Calculated properties

Compound & Case & Method & Remark & Result \\
\hline
amorphous In-Ga-Zn oxide (In:Ga:Zn = 10:1:1) & In atom (bonded to 5 O; 2.63 Å from the defect) at interstitial H (charge +1; as a hydroxyl; nearest metals Zn at 2.2 Å, In at 2.5 Å, In at 2.6 Å, In at 2.7 Å and In at 2.9 Å) & LAK on r2SCAN geometries & such values missed their lab check, which had only other elements; a learned potential made the glass & quadrupole coupling C_Q of ¹¹⁵In -242 MHz \\
amorphous InGaZnO4 (cooled at 3 K/ps) & In atom (bonded to 6 O at 2.06 to 2.45 Å), defect-free, quenched sample 2 & r²SCAN & such values missed their lab check, which had only other elements; a learned potential made the glass & quadrupole coupling C_Q of ¹¹⁵In 225 MHz; field-gradient asymmetry η 0.76 \\
a-In–Ga–Zn–O with cation ratio In:Ga:Zn = 2:1:1 & In atom (bonded to 5 O; 2.21 Å from the defect) at an O vacancy (charge +2; the missing O was bonded to 2 In and 1 Zn; nearest metals In at 2.2 Å, Zn at 2.4 Å, In at 2.4 Å, In at 3.1 Å and Zn at 3.2 Å) & LAK on r2SCAN geometries & such values missed their lab check, which had only other elements; a learned potential made the glass & quadrupole coupling C_Q of ¹¹⁵In -303 MHz \\
a-In–Ga–Zn–O with cation ratio In:Ga:Zn = 4:2:3 & In atom (bonded to 5 O; 2.87 Å from the defect) at an O vacancy holding two H (charge 0; as two H on metals; the missing O was bonded to 2 In and 2 Ga; nearest metals Ga at 1.7 Å, Ga at 2.2 Å, In at 2.4 Å, In at 2.4 Å and Zn at 3.6 Å) & r²SCAN & such values missed their lab check, which had only other elements; a learned potential made the glass & quadrupole coupling C_Q of ¹¹⁵In -123 MHz; field-gradient asymmetry η 0.70 \\
a-In–Ga–Zn–O with cation ratio In:Ga:Zn = 4:1:1 & In atom (bonded to 6 O at 2.05 to 2.38 Å), pristine, quenched model 4 & r²SCAN & such values missed their lab check, which had only other elements; a learned potential made the glass; the sign means little, as η is near 1 & quadrupole coupling C_Q of ¹¹⁵In -151 MHz; field-gradient asymmetry η 0.99 \\
amorphous In2O3 & In atom (bonded to 5 O; 3.20 Å from the defect) at an O vacancy holding one H (charge -1; as H on metal; the missing O was bonded to 3 In; nearest metals In at 2.1 Å, In at 2.4 Å, In at 2.5 Å, In at 3.2 Å and In at 3.6 Å) & HSE06 on r2SCAN geometries & such values missed their lab check, which had only other elements; a learned potential made the glass; it may ionize in a larger cell; metals trap two of the electrons, and in HSE06 such forms are almost never as stable as charge +1; includes a lasting rearrangement of the glass; the sign means little, as η is near 1 & quadrupole coupling C_Q of ¹¹⁵In 339 MHz \\
a-In–Ga–Zn–O with cation ratio In:Ga:Zn = 5:1:3 & In atom (bonded to 6 O; 3.87 Å from the defect) at interstitial H (charge -1; as a hydroxyl; nearest metals Zn at 2.4 Å, Zn at 2.4 Å, In at 2.7 Å, In at 2.7 Å and Ga at 2.7 Å) & HSE06 on r2SCAN geometries & such values missed their lab check, which had only other elements; a learned potential made the glass; it may ionize in a larger cell; metals trap two of the electrons, and in HSE06 such forms are almost never as stable as charge +1; the sign means little, as η is near 1 & quadrupole coupling C_Q of ¹¹⁵In -100 MHz \\